First-principles data

ordered AuGaSe₁.₅S₀.₅ (Pm, monoclinic) | r2SCAN+D3(BJ) | lowest zone-center optical phonon frequency (negative if imaginary): 43.93 1/cm
SiGe9 (I-4m2) | GFN1-xTB (tight binding) | lowest zone-center optical phonon frequency (negative if imaginary): 50.08 1/cm
Zn₂SCl₂ (P3̄m1, trigonal) | r2SCAN+D3(BJ) | lowest zone-center optical phonon frequency (negative if imaginary): 75.59 1/cm
SrMgAg2In2 (P-3m1), +1.5% shear strain between [1-100] and [0001] | r²SCAN | lowest zone-center optical phonon frequency (negative if imaginary): 50.63 1/cm
ZnSbAs (P3m1) | PET-OMAD-S (machine-learned potential) | lowest zone-center optical phonon frequency (negative if imaginary): 71.02 1/cm
ordered SnS₀.₂₅Se₀.₅Te₀.₂₅ (P2/m, monoclinic), with the lattice vectors of Pb₄SSe₂Te | r²SCAN | lowest zone-center optical phonon frequency (negative if imaginary): -115.7 1/cm
ordered Pt₃Si₀.₅Ge₁.₅ (C2/m, monoclinic), +1.6% [100] uniaxial strain, lateral dimensions fixed | r²SCAN | lowest zone-center optical phonon frequency (negative if imaginary): 43.96 1/cm
ScAsS₂ (P1, triclinic) | r²SCAN | lowest zone-center optical phonon frequency (negative if imaginary): 72.07 1/cm | mean high-frequency relative permittivity: 7.141 | direction-averaged n(0): 2.672
ordered Sr₀.₅Ca₀.₅Ir₂Ge₂ (Cmmm, orthorhombic) | MACE-MPA-0 (machine-learned potential) | lowest zone-center optical phonon frequency (negative if imaginary): 72.10 1/cm
CoNiTe₂O₂ (P4mm, tetragonal), +2.4% equibiaxial strain in (001) | r²SCAN (remark: doubtful: the cells may be in different spin or electronic states, so their differences needn't come from the stated change) | lowest zone-center optical phonon frequency (negative if imaginary): 35.68 1/cm
Cu₂CaSiS₄ (I4̄2m, tetragonal) | GGA-PBEsol | lowest zone-center optical phonon frequency (negative if imaginary): 55.74 1/cm | mean high-frequency relative permittivity: 7.007 | direction-averaged n(0): 2.647
V₂Al (Cmcm, orthorhombic) | HISS | lowest zone-center optical phonon frequency (negative if imaginary): -152.6 1/cm
Pt₃AuAl₈ (Pm3̄m, cubic) | GGA-PBEsol | lowest zone-center optical phonon frequency (negative if imaginary): 97.49 1/cm
ordered Cd₀.₈Hg₀.₂Se (I4̄m2, tetragonal) | Stillinger-Weber (force field) | lowest zone-center optical phonon frequency (negative if imaginary): 46.71 1/cm
Ag₂B (Pnnm, orthorhombic) | GGA-PBEsol (remark: doubtful: it relaxed to a cell whose proportions differ from the given one's by over 8%) | lowest zone-center optical phonon frequency (negative if imaginary): -96.63 1/cm
Heusler MnIr₂Al | HSE | lowest zone-center optical phonon frequency (negative if imaginary): 160.3 1/cm
SrCuSbF (P4/nmm, tetragonal) | HSE | lowest zone-center optical phonon frequency (negative if imaginary): 68.56 1/cm
NbZn₂Ga (P4/mmm, tetragonal), -2.25% uniaxial strain parallel to [100] | HSE | lowest zone-center optical phonon frequency (negative if imaginary): 152.4 1/cm
Li₄NCl (R3̄m, rhombohedral), -1% equibiaxial strain in (0001) | GGA-PBEsol | lowest zone-center optical phonon frequency (negative if imaginary): 139.7 1/cm | directionally averaged lattice thermal conductivity κL at 300 K: 3.585 W/m-K | lattice thermal conductivity perpendicular to the c axis at 300 K: 3.936 W/m-K | c-axis κ_lat at 300 K: 2.884 W/m-K | Tr(κL)/3 at 300 K with zero isotopic mass variance: 3.629 W/m-K
Nb₃MoO₆ (R3, rhombohedral) | GGA-PBEsol | lowest zone-center optical phonon frequency (negative if imaginary): 104.5 1/cm
La₂PbSnO₆ (R3̄, rhombohedral) | DFT-LDA | lowest zone-center optical phonon frequency (negative if imaginary): 80.85 1/cm
Sr₃Ti₂SnO₉ (P3̄m1, trigonal) | GGA-PBEsol | lowest zone-center optical phonon frequency (negative if imaginary): -30.56 1/cm | mean high-frequency relative permittivity: 5.342 | direction-averaged n(0): 2.311 | extraordinary minus ordinary refractive index: -0.025
AgAlSiS₄ (I4̄, tetragonal), +1% equibiaxial strain in (001) | r²SCAN | lowest zone-center optical phonon frequency (negative if imaginary): 64.44 1/cm | mean high-frequency relative permittivity: 4.923 | direction-averaged n(0): 2.219 | extraordinary minus ordinary refractive index: -0.027
ordered PbZnS₀.₅Se₁.₅ (Pm, monoclinic) | GGA-PBEsol | lowest zone-center optical phonon frequency (negative if imaginary): 38.70 1/cm